DFT results

At the hybrid DFT (HSE06) level, a neutral vacancy on the Zr sublattice (site 2 of 4) in HfZr4TiN6 (P3m1, #156) (36 atoms/cell) shows a density of states within about 0.4 eV of the Fermi level of 0.263 states/eV per atom. According to DFT (PBEsol), a neutral Ge-on-Ag antisite in Y2AgGe2 (P4/mbm) (30-atom cell) has a density of states within about 0.4 eV of the Fermi level of 0.408 states/eV per atom.